Calculated properties

Within PBEsol, LaYAl2O6 in #44 (-1.6% uniaxial strain along [100]) is found to have an electron effective mass m* of 0.79 mₑ. Within HSE06, high tridymite (SiO2) (+1.5% shear strain between [11-20] and [0001]) is found to have an electron effective mass m* of 0.60 mₑ. As measured, SiO2 (amorphous) has an electron mass of 0.5 m_e (film, tunnelling effective mass, thermally grown thin oxide, Fowler-Nordheim tunnelling).